SG4 run on HKRb2Te (P4/mmm) finished: C13 = 6.88 GPa, C33 = 30.76 GPa, C44 = 10.97 GPa, Poisson's ratio ν_H in the Hill approximation = 0.201, longitudinal wave velocity of the polycrystalline aggregate = 2.922 km s⁻¹, speed of sound (shear waves, polycrystal) = 1.787 km s⁻¹
HSE03+SOC run on CaTe4Tl2 (Cccm), on the lattice of CaIn2Te4 (remark: doubtful: the gap is so narrow that the bands may be crossed or inverted) finished: calculated band-gap energy = 0.1 eV
DFT-r2SCAN run on Ti6PdSn (Pm-3) finished: formation energy = -0.3 eV atom⁻¹
DFT-PBEsol run on Al2N7Sc5 (R-3m), +1.5% biaxial strain in the (0001) plane finished: average volume per atom = 11 Å³/atom